First-principles data

At the PBEsol level, L12 CrPd3 (remark: not the ground state) shows a formation energy of -0.05 eV/atom. According to LDA, BaPbCdO2Br2 (#8) (remark: doubtful: it includes the strain energy of another functional's geometry) has a formation energy of -1.84 eV/atom. According to PET-OMat-S (machine-learned potential), InGaB2N4 (#121) (+1.6% biaxial strain in the (110) plane, other dimensions held) has an energy relative to the unstrained cell of 8.111 meV/atom and a mean in-plane stress, positive in tension of 8.403 GPa. At the r²SCAN+D3(BJ) level, MoVS2Se2 (#156) (at 2 GPa) shows a theoretical band gap of 0.00 eV. At the PBEsol level, TiNiPd2 (#123) (at 9 GPa) (remark: without LO-TO splitting) shows a highest zone-center phonon of 257 cm-1. According to PBEsol, MgCoSb (#216) has a formation energy of -0.19 eV/atom. According to HSE06, C15 TiCo2 (#227) (+1.8% shear strain between [001] and [110]) has a lowest optical phonon at the zone centre (negative if imaginary) of -91.58 cm⁻¹. According to TPSS, Ti2CoAl3 (#166) (on the lattice of Ti2AgAl3) has a density of states within about 0.2 eV of the Fermi level of 1.115 states/eV per atom. According to PBEsol, SrZrTeO6 (#149) has an elastic Debye temperature of 390.6 K. At the optB88-vdW level, Ca3Sn2GeTe6 (#1) shows a formation energy of -1.01 eV/atom. At the HSE06 level, NbP2 (#12) (-1% biaxial strain in the (001) plane) shows an energy relative to the unstrained cell of 3.473 meV/atom and a mean in-plane stress, positive in tension of -3.462 GPa. According to LDA, Ag2ZnSnTe4 (I-4) (+2.25% biaxial strain in the (001) plane, other dimensions held) has an energy relative to the unstrained cell of 10.02 meV/atom and a mean in-plane stress, positive in tension of 2.214 GPa.